Simulation summary

[MS-PBEl] LaNiSb [P63/mmc] (remark: doubtful: it includes the strain energy of another functional's geometry): E_form = -0.90 eV/atom
[SCAN+rVV10] BaSr2CaO4 [P4/mmm]: E_form = -3.00 eV/atom
[r2SCAN] Mg4SnTe2Se3 [Cm]: E_form = -1.04 eV/atom
[vdW-DF3-opt2] SnAu2InBi [P3m1] (remark: doubtful: it includes the strain energy of another functional's geometry): E_form = 0.00 eV/atom